crystal, symmetry, system, method, mean isomer shift against InSb [mm/s]
CeNiSb2, P21/m, 121Sb Mössbauer spectrum, r2SCAN, 0.18
MnFe3Sb2(PO4)6, P1, 121Sb Mössbauer spectrum, r2SCAN, -7.80
Ca5Ga2Sb6, Pbam, 121Sb Mössbauer spectrum, r2SCAN+rVV10, 0.65
Zr2AlSb3, P-4m2, Mössbauer signal from 121Sb nuclei, r2SCAN, 0.79
La5Sb4Te, Immm, Mössbauer signal from 121Sb nuclei, r2SCAN+rVV10, 1.10
InSb3, Cmcm, Mössbauer signal from 121Sb nuclei, r2SCAN+rVV10, -1.84
RbSb, P212121, 121Sb Mössbauer spectrum, r2SCAN+rVV10, -0.46
KSb2Se4, P-1, Mössbauer signal from 121Sb nuclei, r2SCAN+rVV10, -4.94